Q: What does HISS give for As substituting for C in orthorhombic CN (Pnnm) (1 out of 16)?
A: The calculated highest occupied to lowest unoccupied eigenvalue gap is 2.306 eV, the total magnetic moment per cell is 1 Bohr magnetons and the largest atomic spin magnetic moment is 0.182 Bohr magnetons.

Q: What does rev-vdW-DF2 give for a (110) slab of cubic TiIrPdCu (F-43m) (d_slab = 6.4 Å) (remark: doubtful: it includes the strain energy of another functional's geometry)?
A: The surface energy per unit area is 2.14 J/m².

Q: What does MACE-MPA-0 (machine-learned potential) give for tetragonal LiMg₃W₂Pd₁₈ (I4mm)?
A: The atomic volume is 15.5 Å^3/atom.

Q: What does vdW-DF2 give for a neutral H interstitial in rhombohedral ordered SnGe₁.₅Si₀.₅N₄ (R3m) (pure-element reservoirs, 28-atom supercell) (remark: doubtful: it includes the strain energy of another functional's geometry)?
A: The energy of formation is 1.85 eV.